First-principles data

[rev-vdW-DF2] solid Al(C4H10NO)(tBu)2 (C4H10NO has SMILES CNCCC[O-]), molecular crystal, space group Pbcn, 8 formula units per primitive cell, hypothetical packing copied from the Ga analogue: mean Al-O bond length = 1.789 angstrom, mean Al-C bond length = 2.023 angstrom, mean Al-N bond length = 2.046 angstrom, shortest non-bonded O...H distance between molecules = 2.03 angstrom, shortest non-bonded C...H distance between molecules = 2.57 angstrom, min. intermol. H-H dist. = 2.02 angstrom